Compound	Symmetry	Functional	Result
monoclinic NbAlO₄	-	HSE06	calculated direct band gap 5.47 eV; bandgap calculated with spin–orbit coupling (SOC) 5.22 eV; density 4.36 g/cm3; E_compound − E_competing phases -31 meV/atom
Cd₃SrO₄	C2/m	HSE06	calculated direct band gap 2.01 eV; bandgap calculated with spin–orbit coupling (SOC) 1.81 eV; density 7.29 g/cm3; E_compound − E_competing phases 10 meV/atom
BiBaSe₃	P2₁2₁2₁	HSE06	calculated direct band gap 1.52 eV
stillwellite-type SrBPO₅	-	HSE06	calculated direct band gap 7.46 eV; bandgap calculated with spin–orbit coupling (SOC) 7.46 eV
ZnSrCl₄	I4₁/a	HSE06	calculated direct band gap 5.89 eV; bandgap calculated with spin–orbit coupling (SOC) 5.86 eV; density 3.16 g/cm3; E_compound − E_competing phases 8 meV/atom
spinel In₂MgS₄	-	HSE06	calculated direct band gap 2.75 eV; bandgap calculated with spin–orbit coupling (SOC) 2.73 eV
Ba2La(CO3)3F	P21/m	HSE06	calculated direct band gap 6.80 eV
V₃NbO₈	P2/m	HSE06	calculated direct band gap 1.93 eV; density 4.96 g/cm3; E_compound − E_competing phases 28 meV/atom
KYSe₂O₈	I4̄	HSE06	calculated direct band gap 5.76 eV
Hg₈CoAs₇P₈	P1	HSE06	calculated direct band gap 0.42 eV
GaMg₂AgTe₄	I4̄	HSE06	calculated direct band gap 1.93 eV; bandgap calculated with spin–orbit coupling (SOC) 1.68 eV; density 4.73 g/cm3; E_compound − E_competing phases 18 meV/atom
SeF₆	R3̄	r²SCAN+D4	calculated direct band gap 5.41 eV; bandgap calculated with spin–orbit coupling (SOC) 5.29 eV